NbS (I4₁md)
functional: WC
density of states within about 0.2 eV of the Fermi level: 0.578 states/eV per atom
mean Fermi velocity: 4.519 10⁵ m/s

NaLi3Sr2Se4 (Cm)
functional: r²SCAN+rVV10
volume: 24.1 Å³ per atom

Li₄HfS₄ (I4̄2m)
functional: SevenNet-l3i5 (machine-learned potential)
volume: 22.5 Å³ per atom

Ti2GeSi3 (P4/mmm)
functional: optB88-vdW
calculated band gap: 0.00 eV